Simulation summary

polar orthorhombic ZrO₂ (Pca2₁) with C on 1.56% of anion sites, charge-compensated by vacancies on 1.56% of O sites, cell and ions relaxed to zero stress, Zr₃₂CO₆₂ cell, single-domain state, 1 along the long axis, 3 along P measured from the fluorite phase
functional: r2SCAN+rVV10
remark: not checked against measurements
elastic constant C44: 79 GPa
elastic constant C55: 77 GPa
elastic constant C66: 108 GPa